DFT results

[r²SCAN+rVV10] one Cu ad-atom on Cu(111), θ_I = 1/4 (remark: the added element's arrangement is assumed): distance to the nearest Cu atom (at the easiest hop's saddle) = 2.38 Å, height above the clean surface's outermost atom (at the easiest hop's saddle) = -0.30 Å, Bader charge (at the easiest hop's saddle) = 0.30 e, magnitude of its Hirshfeld spin moment (at the easiest hop's saddle) = 0.00 μB
[RPBE] single Ru adatom on a single pseudomorphic layer of Cu on Co(0001) (remark: the added element's arrangement is assumed): distance to the nearest Cu atom (at the easiest hop's saddle) = 2.46 Å, height above the clean surface's outermost atom (at the easiest hop's saddle) = 1.93 Å, Bader charge (at the easiest hop's saddle) = 0.05 e, magnitude of its Hirshfeld spin moment (at the easiest hop's saddle) = 2.42 μB
[DFT-PBEsol] a single Mo adatom on two layers of pseudomorphic Cu on Rh(111) (remark: functionals disagree on its spin; the added element's arrangement is assumed): distance to the nearest Cu atom (at the easiest hop's saddle) = 2.48 Å, height above the clean surface's outermost atom (at the easiest hop's saddle) = 1.85 Å, Bader charge (at the easiest hop's saddle) = 0.35 e, magnitude of its Hirshfeld spin moment (at the easiest hop's saddle) = 3.65 μB
[r²SCAN+rVV10] single Cu atom adsorbed on a two-monolayer pseudomorphic Cu film on Ru(0001) (remark: the added element's arrangement is assumed): distance to the nearest Cu atom (at its lowest site) = 2.35 Å, height above the clean surface's outermost atom (at its lowest site) = 1.70 Å, Bader charge (at its lowest site) = -0.04 e, magnitude of its Hirshfeld spin moment (at its lowest site) = 0.00 μB, energy in the hcp hollow less that in the fcc hollow = 0.016 eV
[r²SCAN+rVV10] Cu/Cu(1 ML)/W(110) with the overlayer pseudomorphic, single adatom (remark: the added element's arrangement is assumed): distance to the nearest Cu atom (at its lowest site) = 2.30 Å, height above the clean surface's outermost atom (at its lowest site) = 1.48 Å, Bader charge (at its lowest site) = -0.08 e, magnitude of its Hirshfeld spin moment (at its lowest site) = 0.00 μB